Computed values

## ReB2-type osmium diboride
r2SCAN results
nearest neighbours (B–B): 1.86 Å
nearest neighbours (Os–B): 2.21 Å